First-principles data

| formula | space group | functional | remark | highest-frequency Γ mode without LO–TO splitting [1/cm] |
|---|---|---|---|---|
| Hf6ZnBi2 | P-62m | PET-MAD-S 1.6 (machine-learned potential) | without LO-TO splitting | 252 |
| LaCoSiP | P4/nmm | DFT (PBEsol) | without LO-TO splitting | 462 |
| MnAu₄Cd₃ | I4/mmm | MACE-MPA-0 (machine-learned potential) | without LO-TO splitting | 149 |
| InGa₆N₃As₄ | R3m | SevenNet-l3i5 (machine-learned potential) | without LO-TO splitting | 496 |